First-principles data

crystal, symmetry, functional, result
AlScCO, P6₃mc, r²SCAN, C11 361 GPa; C12 83.4 GPa; C13 101 GPa; C33 375 GPa; C44 116 GPa
Ga₈RuSc₂, P4/mmm, r²SCAN, PDOS(EF) of scandium 3d orbitals per eV per atom of Sc 0.38; PDOS(EF) of ruthenium 4d orbitals per eV per atom of Ru 0.50; PDOS(EF) of gallium 4s orbitals per eV per atom of Ga 0.037; PDOS(EF) of gallium 4p orbitals per eV per atom of Ga 0.17
C₈H₁₂BClN₄Se₂Zn, P1̄, r2SCAN+rVV10 shifted to the HSE06 gap, refractive index extrapolated to infinite wavelength 1.86; high-frequency relative permittivity 3.47; n(589 nm) 1.91; long-wavelength birefringence 0.255; birefringence at 589 nm 0.295; Abbe number 23
AlGaCu₂Pd₂Ti₂, P4̄m2, r²SCAN, C11 255 GPa; C12 74.7 GPa; C13 154 GPa; C33 174 GPa; C44 90.5 GPa; C66 11.5 GPa
Cu₂KAsBr₆, R3̄, HSE, calculated smallest direct gap 3.00 eV; calculated SOC-corrected band gap 2.87 eV
Mg₂BaCs₃F₉, P3̄m1, r²SCAN, "me* (DOS) 0.48 m_0; effective density of states at the conduction band edge at room temperature 8.2e+18 per cm³; gap to the next-higher conduction band 0.48 eV; hole mass 4.6 m_0; m*_DOS,h 5.9 m_0; effective density of states at the valence band edge at room temperature 3.6e+20 per cm³"
Sc₁₀Ge₄N₃, I4/mmm, r²SCAN, average volume of scandium atoms by Bader partitioning 11.5 Å3; average volume of germanium atoms by Bader partitioning 34.3 Å3; average volume of nitrogen atoms by Bader partitioning 13.6 Å3
ScHfPSe, R3m, r²SCAN, plasma frequency 1.93 eV; r.m.s. Fermi speed 3.78 ×10⁵ m/s; bulk resistivity × electron mean free path 54.8 ×10⁻¹⁶ Ω m²; lowest plasma frequency ωp 1.31 eV; maximum plasma frequency 2.17 eV; resistivity–mean free path product along the best axis 43.9 ×10⁻¹⁶ Ω m²
CoW, P6₃/mmc, r²SCAN, average interband contribution to Im(ε) in the 800–2500 nm range 61
Zn₅Pt₆Sc, Cmmm, r²SCAN, Sc 3d orbital occupancy per atom 1.9; occupied Sc 3d band center relative to the Fermi level -3.40 eV; Pt 5d orbital occupancy per atom 9.2; occupied Pt 5d band center relative to the Fermi level -3.55 eV; Zn 3d orbital occupancy per atom 10; occupied Zn 3d band center relative to the Fermi level -7.49 eV
AgNaGeBr₄, Imma, HSE, calculated VBM–CBM gap 3.15 eV
Zn₂Sb, C2/m, r²SCAN, real part of the relative permittivity at 633 nm -8.7; Im(ε) at 633 nm 31